First-principles data

rev-vdW-DF2 gives the conversion of adsorbed Al(CH₃)₂Cl₂ and adsorbed Ti(CH₃)Cl₂ into adsorbed Ti(CH₃)₂Cl₂ and adsorbed Al(CH₃)Cl₂ on Al-terminated Al₃Ti(110) (remark: this method missed its lab check; close to its periodic image, so may depend on the cell's size; only an estimate, as no saddle converged) a barrier height from the separately adsorbed reactants of 0.73 eV. harmonic transition-state theory on rev-vdW-DF2 gives CHNH* → CH* + NH* on W(110) (remark: this method missed its lab check on barriers) a log10 of the rate constant of the forward reaction in s⁻¹ at 200 °C of 8.0, a log10 of the rate constant of the forward reaction in s⁻¹ at 300 °C of 8.9, a log10 of the rate constant of the forward reaction in s⁻¹ at 400 °C of 9.5 and a log10 k_b (s⁻¹ per site, unit coverages) at 300 °C of -3.7. PBEsol predicts that interstitial K (Kᵢ) in wurtzite gallium nitride (P6₃mc) (in the lowest-energy configuration along its migration path) (remark: not checked against measurements) has a relaxation volume for q = +1, E_F at the VBM of 22.5 Å³ and a relaxation volume in charge state +1 with the Fermi level at the conduction band minimum of 28.1 Å³. r2SCAN gives an O atom (neighbours Zn at 1.96 Å (which has 4 O), Zn at 2.13 Å (4 O), In at 2.17 Å (5 O), In at 2.30 Å (4 O); 2.91 Å from the defect) at an O vacancy holding one H (charge 0; as H on metal; the missing O was bonded to 2 In and 2 Zn; nearest metals In at 1.8 Å, In at 2.0 Å, In at 2.5 Å, Zn at 2.5 Å and Zn at 2.8 Å) in amorphous In-Ga-Zn oxide (In:Ga:Zn = 5:1:6) (remark: a learned potential made the glass; it may ionize in a larger cell; this form is never the stable one in HSE06) a s contribution to the local spin moment in the PAW sphere of 0.007 electrons and an atomic p spin population (PAW sphere) of 0.049 electrons. transition-state theory with Eckart tunneling on PW6B95-D3(BJ)//ωB97X-D3(BJ) gives the gas-phase conversion of CrO₂Cl₂ to CrO₂(HCOO)Cl via protonolysis by HCOOH with release of HCl (remark: the same calculation in ωB97M-V missed its lab check on rates) a log10 k_HPL at 100 °C (k in cm³/molecule/s) of -24.2, a log10 k_HPL at 200 °C (k in cm³/molecule/s) of -22.2, a log10 k_HPL at 300 °C (k in cm³/molecule/s) of -20.8 and a log10 k_HPL at 400 °C (k in cm³/molecule/s) of -19.9. DD-PBE0 on HSE06 geometries predicts that the complex formed by interstitial O and interstitial F (Oᵢ–Fᵢ) in 4H-silicon carbide (4H polytype, charge 0, spin 1/2, about Cs symmetry, nucleus: Si with 1 O at 1.76 Å and 4 C at 1.83 to 2.22 Å, 2.22 Å from the atom with the most spin) (remark: this charge is never the stable one; the isotropic part lacks core polarization) has an A_iso(²⁹Si) of 19.5 MHz and an anisotropic HF interaction constant b for ²⁹Si (defined by A∥ = a + 2b) of -1.80 MHz. RPBE//rev-vdW-DF2 gives the SiCl(ads) layer on C49-TiSi₂(021) (Si-term., a < c < b) (simulation cell of 1.36 nm² in the surface plane) (remark: not checked against measurements) an adlayer formation energy per adsorbate at 0.7 nm⁻², from SiH₄(g), HCl(g) and H₂(g) of -1.09 eV, an adlayer formation energy per adsorbate at 3.7 nm⁻², from SiH₄(g), HCl(g) and H₂(g) of -0.86 eV, an adlayer formation energy per adsorbate at 7.4 nm⁻², from SiH₄(g), HCl(g) and H₂(g) of -0.69 eV, an adlayer formation energy per adsorbate at 8.8 nm⁻², from SiH₄(g), HCl(g) and H₂(g) of -0.45 eV and an adlayer formation energy per adsorbate at 11.1 nm⁻², from SiH₄(g), HCl(g) and H₂(g) of -0.24 eV. r2SCAN predicts that an ordered alloy with C on 1 of 8 N sites in AlN (P63mc) (wurtzite structure, neutral Al8N7C cell of symmetry Cm, in tension along [0001], other stresses relaxed) (remark: the cell distorts with no load, and only one orientation of that was followed) has a length of the most stretched Al–C bond at 0% tensile strain of 1.943 Å, a length of the most stretched Al–C bond at 1% tensile strain of 1.953 Å, a length of the most stretched Al–C bond at 2.5% tensile strain of 1.970 Å and a length of the most stretched Al–C bond at 3.1% tensile strain of 1.979 Å. rev-vdW-DF2 predicts that AlH2Cp adsorbed on Al/Sc-terminated Al3Sc(111) (remark: some starts fell apart, so it may be short-lived) has a shortest Al_ads–Al_surf distance of 2.57 Å, a closest Al(ads)–Sc(surf) contact of 2.85 Å, a closest C(ads)–Sc(surf) contact of 2.81 Å, a closest H(ads)–Al(surf) contact of 1.82 Å, a closest H(ads)–Sc(surf) contact of 2.16 Å and a d(Al–C) in the adsorbate of 2.06 Å. rev-vdW-DF2//r²SCAN+rVV10 predicts that the reaction O-H* + Ru(C6H6)(chd) → O-Ru(C6H6)(chd·H)* (Ru(C6H6)(chd) = (benzene)(1,3-cyclohexadiene)ruthenium) at a full inhibitor layer of acetic acid (bound by AcOH + OH* → C2H3O2* + H2O; 0.7 per nm²) on methylated amorphous SiO2 (a model of SiOCH), with 2.8 Si-CH3 and 1.4 OH per nm² (1.45 nm² cell) (remark: not checked against measurements; one patch of a glass that a learned potential made; the slab may have a lower form) has a ΔE_rxn (separated reactants → adsorbed products) of 0.73 eV. RPBE + Boltzmann transport with electron-phonon scattering gives fcc silver (remark: the same calculation in r2SCAN missed its lab check on Hall coefficients for a constant mean free path) an ordinary R_H (295 K, B → 0) of -0.955 ×10⁻¹⁰ m³/C and a lattice-scattering-limited Hall mobility at 295 K of 44 cm²/(V s). r²SCAN+rVV10 predicts that a single Al adatom at a B step (with a triangular microfacet), with Sb in every second site of its edge, of Al(111) (remark: this method missed its lab check on metal adatoms; the added element's arrangement is assumed; one such structure, met by chance) has an adsorption energy from the isolated gas-phase atom, surface-incorporated or rearranged configuration of -4.276 eV. transition-state theory on RPBE//r²SCAN+rVV10 gives the etch step *Re + *Br → ReBr(g) (the Re is an adatom, and takes Br from the terrace) on Re(0001) with 1.0 Br per nm² on its terrace (1.05 nm² cell) (remark: not checked against measurements; the products lie above the transition state) a log10 of the first-order rate constant k (s⁻¹) for crossing the barrier at 25 °C of 5.3, a log10 of the first-order rate constant k (s⁻¹) for crossing the barrier at 250 °C of 8.5 and a log10 of the first-order rate constant k (s⁻¹) for crossing the barrier at 600 °C of 10.2. r2SCAN predicts that Cl at the (10-13)[1-210] symmetric tilt grain boundary in hcp Ru (substituting for Ru 0.9 Å from the boundary plane, one solute atom per 0.67 nm²) (remark: this method missed its lab check) has a solute binding energy relative to a substitutional site in bulk Ru, negative if bound of -0.47 eV. r²SCAN ΔSCF on r²SCAN+rVV10 geometries gives a C atom (bonded to 3 H and Al) of intact adsorbed AlMe3 on bare (110) face of RuAl (at a coverage of 1.00/nm²) (remark: not checked against measurements) a C 1s binding energy shift relative to C bonded to 3 H and Al in gas-phase trimethylaluminum, with the work function of the adsorbate-free surface added of -1.54 eV, an initial-state part of the C 1s shift (relative to C bonded to 3 H and Al in gaseous AlMe3, after adding the adsorbate-free surface's work function) of 0.41 eV and a final-state (screening) part of the C 1s shift (relative to C bonded to 3 H and Al in gaseous AlMe3, after adding the adsorbate-free surface's work function) of -1.95 eV. r²SCAN+rVV10 gives polar orthorhombic (Pca21) ZrO₂ with Si on 6.25% of the cation sites (coherent with the (001) plane of the polar phase at -3% biaxial strain, in its own most stable orientation, one SQS supercell (Zr₃₀Si₂O₆₄)) an average QTAIM atomic charge of Si of 3.31 e, an average QTAIM atomic charge of Zr of 2.69 e and an average QTAIM atomic charge of O of -1.36 e.